Calculated properties

formula, space group, system, theory, remark, result
SrGa2B2O7, R32, -, SevenNet-l3i5 (machine-learned potential), -, formation energy -2.35 eV atom⁻¹
AgYScAl, F-43m, -, DFT-LDA, without LO-TO splitting, highest Γ-point phonon frequency 254 cm^-1
trigonal Pt₃TeSSe₄, "P3m1, No. 156", "(0001) biaxial strain, ε∥ = +2%, ε⊥ = 0", HSE06+D3(BJ), doubtful: it relaxed to a cell whose proportions differ from the given one's by over 8%, density of states within about 0.2 eV of the Fermi energy 0.238 states/eV per atom; strain energy Es 13.83 meV/atom; mean in-plane stress (negative in compression) 5.435 GPa
trigonal TiV₃In₂C₂, "P3m1, No. 156", -, DFT (PBEsol), -, bulk elastic modulus 161 GPa
V3Zn, Pm-3n, -, WC, -, density of states within about 0.2 eV of the Fermi energy 1.849 states/eV per atom
monoclinic La₃Lu₃Bi₂O₆, "Cm, No. 8", -, r2SCAN meta-GGA, -, D_calc 8.662 g cm⁻³; average nearest-neighbour interatomic distance 2.389 Å; a 13.47 Å; unit-cell parameter b 3.997 Å; lattice parameter c 11.89 Å; interaxial angle β in the conventional cell 119.3 deg
rhombohedral Na₃VH₆, "R3̄, No. 148", -, DFT (PBEsol), -, net magnetic moment μ 0.20 μB per atom
rhombohedral Zr₂InC, "R3m, No. 160", -, r²SCAN+SOC, -, density of states within about 0.2 eV of the Fermi energy 0.255 states/eV per atom; average electron speed at the Fermi level 5.912 10⁵ m/s
hexagonal NaAgLiSb, "P6₃mc, No. 186", "(0001) biaxial strain, ε = -0.5%", r2SCAN meta-GGA, -, strain energy Es 0.315 meV/atom; mean in-plane stress (negative in compression) -0.461 GPa
orthorhombic Cs₂P₂SO₅, "Imm2, No. 44", -, DFT (PBEsol), -, mean clamped-ion dielectric constant 2.447; directionally averaged long-wavelength refractive index 1.564
W2InGaO8, Imm2, at 3 GPa, MACE-MPA-0 (machine-learned potential), -, volume 11.8 A^3/atom
rhombohedral Mg₃CdSe₂Te₂, "R3m, No. 160", -, DFT (PBEsol), -, directional harmonic mean hole mass ⟨1/mh*⟩⁻¹ 0.376 m₀; Voigt–Reuss–Hill shear modulus 13.36 GPa; VRH-averaged elastic modulus E 36.23 GPa; second-order elastic constant C11 63.53 GPa; second-order elastic constant C12 32.29 GPa
Al3N2P, P3m1, -, DFT-LDA, -, density of states within about 0.4 eV of the Fermi energy 0.063 states/eV per atom
monoclinic SnGe₂Br₆, "C2/m, No. 12", -, optB88-vdW, doubtful, directional harmonic mean hole mass ⟨1/mh*⟩⁻¹ 1.557 m₀
rhombohedral LaYCu₂O₆, "R32, No. 155", -, HSE06 hybrid DFT, -, theoretical band gap 0.00 eV
trigonal GaPbIO₆, "P312, No. 149", "(0001) biaxial strain, ε∥ = +1%, ε⊥ = 0", r2SCAN meta-GGA, -, lowest optical-branch frequency at the BZ center (negative for an imaginary mode) 73.86 cm^-1; mean clamped-ion dielectric constant 4.139; directionally averaged long-wavelength refractive index 2.034
Sr2Mg3O5, Immm, -0.8% uniaxial strain along [001], DFT (PBEsol), -, theoretical band gap 1.86 eV
monoclinic Ta₂NbC₂N, "Cm, No. 8", -, OFR2, -, density of states within about 0.4 eV of the Fermi energy 0.615 states/eV per atom
cubic CaNbOsGa, "F4̄3m, No. 216", -, DFT (PBEsol), -, ν (Hill average) 0.345; isotropic aggregate VP 4.796 km/s; aggregate shear-wave velocity VS 2.333 km/s; θD from elastic constants 306.2 K
NaLiBe2As2, P-3m1, -, TASK, -, theoretical band gap 2.41 eV
hexagonal ZrTiSi, "P6̄2m, No. 189", -, HSE06 hybrid DFT, -, density of states within about 0.2 eV of the Fermi energy 0.406 states/eV per atom
orthorhombic BGaAl₃As₅, "Imm2, No. 44", -, r²SCAN+rVV10, -, average electron effective mass 0.21 m₀
tetragonal Au₄BP, "P4/mmm, No. 123", -, SevenNet-l3i5 (machine-learned potential), -, volume 17.4 A^3/atom
triclinic MoN₂F₄, "P1̄, No. 2", "+1.6% uniaxial deformation along [100], cell otherwise fixed", HISS, -, net magnetic moment μ 0.29 μB per atom
monoclinic Mg₂LaTaO₆, "P2₁/c, No. 14", -, r2SCAN meta-GGA, -, volume 12.4 A^3/atom
trigonal SnSi₂, "P3m1, No. 156", "(0001) biaxial strain, ε = +2.4%", r²SCAN0, -, theoretical band gap 1.24 eV
cubic Hf₄N, "Pm3̄m, No. 221", -, HSE06 hybrid DFT, -, formation energy -0.70 eV atom⁻¹
hexagonal LaSeF, "P6̄m2, No. 187", -, DFT (PBEsol), -, volume 20.7 A^3/atom
Ta2GaC MAX phase, P63/mmc, -, WC, -, formation energy -0.60 eV atom⁻¹
tetragonal Ca₂ScTaO₆, "P4/mmm, No. 123", -, r2SCAN meta-GGA, -, formation energy -3.36 eV atom⁻¹
tetragonal Sc₃CoIn₂, "P4/mmm, No. 123", "(110) biaxial strain, ε = +1.2%", HSE06 hybrid DFT, -, volume 20.8 A^3/atom
hexagonal CrRh₂, "P6₃/mmc, No. 194", -, SevenNet-l3i5 (machine-learned potential), without LO-TO splitting, highest Γ-point phonon frequency 360 cm^-1